DFT results

Within r2SCAN+rVV10, the (100) facet of NiCrTe4 in #12 is found to have a surface energy of 0.2 J/m².
Within r2SCAN meta-GGA, Sm2Mo2C3 in #12 is found to have a formation energy of -0.4 eV per atom.
Sc3AlC3 in #51 was studied in r2SCAN+rVV10, where its volume equals 15 Å³ per atom.
Within r2SCAN+rVV10, Na3TlBr6 in #14 is found to have a depth of the self-trapped hole's level of 1.91 eV and a hole self-trapping energy of 0.802 eV.
Within r2SCAN+rVV10, the (10-11) surface of SrGa5 in P6/mmm is found to have a surface energy of 0.7 J/m².
Within r2SCAN meta-GGA, the (011) surface of LaCuS2 in P21/c is found to have a surface energy of 0.6 J/m².
Within r2SCAN+rVV10, Li(NH3)I in #36 is found to have a magnetic moment of 0.0 μB per atom.
Within r2SCAN meta-GGA, Ruddlesden-Popper bilayer calcium ruthenate is found to have an elongation of the equilibrium shape of 1.01, a flatness of the equilibrium shape of 1.311, a share of the equilibrium shape on its main form of face of 40 %, a mean surface energy of the equilibrium shape of 1.16 J/m², a formation energy of a 5 nm particle of -2.140 eV per atom and a sphericity of the equilibrium shape of 0.88.
Within r2SCAN meta-GGA, UNi2 in P63/mmc is found to have a bulk modulus of 147 GPa.
Within r2SCAN meta-GGA, MnFe3Al4 in #139 is found to have a volume of 13 Å³ per atom.
Within r2SCAN+rVV10, strontium nitride bromide in #166 is found to have a density of 4.62 g/cm³, an energy above competing phases of -117 meV/atom and a cohesive energy of 4.09 eV/atom.
A neutral nitrogen-site vacancy in Sc2HfN3 in #164 was studied in r2SCAN meta-GGA, where its change of the net moment by a vacancy equals 0.00 μB.
Within r2SCAN meta-GGA, Sc5Ir19P12 in P-62m is found to have a magnetic moment of 0.0 μB per atom.
The (0001) facet of LiScTe2 in #164 was studied in r2SCAN meta-GGA, where its surface energy equals 0.4 J/m².
The (11-20) facet of AcMg3Zn2 in #191 was studied in r2SCAN meta-GGA (remark: on the Ac3MgZn2 side of (11−20), next to Ac), where its barrier to splitting adsorbed CH4 in r2SCAN equals 1.10 eV, its barrier to splitting gaseous CH4 in r2SCAN equals 0.935 eV and its transition-state energy for splitting CH4 in r2SCAN equals 0.93 eV.
monoclinic niobium(IV) telluride in #12 was studied in r2SCAN+D4, where its formation energy equals -0.5 eV per atom.